compound	system	theory	remark	result
AlCl adsorbed on the α-cristobalite SiO2 (101) surface (4.9 single silanols nm⁻²)	coverage 0.61 per nm², intact	ωB97M-V//r2SCAN+rVV10	the same calculation in r2SCAN+rVV10 missed its lab check; at best metastable, as a reacted form is lower in r2SCAN+rVV10	adsorbate binding energy Eb (more negative = stronger binding) -0.63 eV
O2* on C2H5-precovered Ru(10-15), 5.9 C2H5 nm⁻²	1.35 nm² cell	optB88-vdW//rev-vdW-DF2	the same calculation in rev-vdW-DF2 missed its lab check on clean surfaces; it may split as it lands; the layer has a lower arrangement that the search missed; the search may have missed a lower arrangement of the layer	adsorption energy ΔE_ads (exothermic negative) -2.11 eV
HfCp(NMe2)3 adsorbed on bare rutile TiO2(110)	coverage 0.87 per nm², intact	HSE06-D3//r2SCAN+rVV10	not checked against measurements; depends on the slab's thickness; at best metastable, as a reacted form is lower in r2SCAN+rVV10	adsorbate binding energy Eb (more negative = stronger binding) -1.57 eV
(3-aminopropyl)triethoxysilane adsorbed on bare Mo(110)	coverage 0.65 per nm², intact	rev-vdW-DF2	the same calculation in r2SCAN+rVV10 missed its lab check	adsorbate binding energy Eb (more negative = stronger binding) -2.43 eV
SiF4 on an amorphous Al2O3 film surface with [OH] = 7.2 nm⁻²	coverage 0.90 per nm², intact	RPBE-D3//r2SCAN+rVV10	not checked against measurements; one small patch, and a learned potential made the glass; the surface is metastable, as it has a lower form; a bond of the surface opens	adsorbate binding energy Eb (more negative = stronger binding) -0.70 eV
N2/NiSi(010), clean surface, Pnma setting (b shortest)	coverage 0.89 per nm², intact	vdW-DF2	not checked against measurements; the thin slab distorts; the surface is metastable, as it has a lower form	adsorbate binding energy Eb (more negative = stronger binding) -0.11 eV
Si2H6 on the fluorinated (001) surface of monoclinic HfO2 carrying 7.6 bridging F atoms per nm²	coverage 0.95 per nm², intact	ωB97M-V//r2SCAN+rVV10	not checked against measurements; one of several forms of this termination; the surface is metastable, as it has a lower form	adsorbate binding energy Eb (more negative = stronger binding) -0.66 eV
atomic F adsorbed on Ir(111) precovered with 2.9 I per nm²	1.03 nm² cell	r2SCAN+rVV10//rev-vdW-DF2	the same calculation in rev-vdW-DF2 missed its lab check on clean surfaces	adsorption energy ΔE_ads (exothermic negative) -3.79 eV; change in adsorption energy relative to the clean surface (positive = weaker binding) -0.28 eV
HfF4 on the (100)-(2×1) face of diamond with one H per dimer atom	coverage 0.99 per nm², intact	ωB97M-V//r2SCAN+rVV10	not checked against measurements	adsorbate binding energy Eb (more negative = stronger binding) -0.35 eV
acetone adsorbed on a free monolayer of MoS2	coverage 0.72 per nm², intact	RPBE-D3//r2SCAN+rVV10	not checked against measurements	adsorbate binding energy Eb (more negative = stronger binding) -0.35 eV
MeNH2 adsorbed on bare CoSi2(111), ending in a Si-Co-Si trilayer	coverage 0.91 per nm², intact	rev-vdW-DF2	not checked against measurements	adsorbate binding energy Eb (more negative = stronger binding) -1.26 eV
CF/β-Si3N4(0001) adsorption system with site densities of 6.0 per nm² for NH2 and 6.0 per nm² for NH	coverage 0.67 per nm², intact	RPBE-D3//r2SCAN+rVV10	not checked against measurements; at best metastable, as a reacted form is lower in r2SCAN+rVV10	adsorbate binding energy Eb (more negative = stronger binding) -1.06 eV
H2O adsorbed on Si(100)-(2×1), with one NH2 and one H on each dimer, and every NH2 on the same side of the row	coverage 0.85 per nm², intact	CCSD(T)-corrected RPA+rSE//r2SCAN+rVV10	not checked against measurements	adsorbate binding energy Eb (more negative = stronger binding) -0.49 eV
adsorbed CH2NH on Si-terminated tetragonal MoSi2(112)	-	rev-vdW-DF2	this method missed its lab check	adsorption energy ΔE_ads (exothermic negative) -1.76 eV; E_f [CH4(g)/NH3(g)/H2(g) reference] 0.65 eV
acetone adsorbed on 4H-SiC(0001), with one OH on each top Si atom	coverage 1.02 per nm², intact	HSE06-D3//r2SCAN+rVV10	not checked against measurements; an idealized termination	adsorbate binding energy Eb (more negative = stronger binding) -0.40 eV
AlH(CH3)Cl(ads) on Al3Ta(110) with Al termination	-	optB88-vdW//rev-vdW-DF2	the same calculation in rev-vdW-DF2 missed its lab check	adsorption energy ΔE_ads (exothermic negative) -1.97 eV; formation energy relative to Al(s), CH4(g), HCl(g) and H2(g) -2.21 eV